At the r2SCAN ΔSCF level, O-site C adjacent to In-site Mo (C_O–Mo_In) in c-indium oxide (charge +1, on the In site with 6 O at 2.13 to 2.23 Å, atom: Mo with 1 C at 1.78 Å and 5 O at 1.95 to 2.43 Å, part of the defect) (remark: such values missed their lab check, which had only other elements) shows an initial-state part of the Mo 3d shift (relative to Mo on In's site at charge +3) of -2.80 eV.